Calculations on interstitial Sc in YSc2N3 (P-3m1) (in the growth that favours it most) with r2SCAN with HSE06 band edges (remark: further charges may be stable) yield a midgap formation energy of 3.52 eV.
With r2SCAN with HSE06 band edges, we obtain for Mg_i in clinopyroxene magnesium metagermanate (C2/c) (under the most favorable growth conditions for the defect) (remark: further charges may be stable) a midgap formation energy of 2.77 eV.
Calculations on N_Se in SnAg2BaSe4 (I222) (under the most favorable growth conditions for the defect) with r2SCAN+rVV10 with HSE06 band edges yield a midgap formation energy of 2.99 eV.
Calculations on Pr_Sc in AlScCO (P63mc) (under the most favorable growth conditions for the defect) with r2SCAN with HSE06 band edges yield a midgap formation energy of 1.14 eV.